{"compound": "Ge(111):H with one H per top Ge", "system": "etch step (*Ge)3GeBr + HCl(g) → (*Ge)2GeBrCl + *GeH (HCl breaking the Ge-Ge back bond), 1.25 nm² cell", "method": "r2SCAN+rVV10", "zero-point correction to the activation barrier (from the adsorbed state) [eV]": -0.07, "zero-point correction to the transition-state energy (relative to the separated reactants) [eV]": -0.03, "zero-point correction to the adsorption energy before reaction [eV]": 0.04, "zero-point correction to the reaction energy (from the separated reactants to the product) [eV]": 0.05}